* trigonal CaGeSeO<sub>6</sub>(11-20) surface (space group P312), 9.8 Å slab: HSE06 average nearest-neighbor distance 1.810 Å, slab thickness between the outermost nuclei 9.252 Å, shortest interatomic distance 1.620 Å
* monoclinic TiAl<sub>2</sub>PbO<sub>6</sub>(001) surface (space group C2/c), 5.5 Å slab: r²SCAN conduction band minimum below the vacuum level 2.88 eV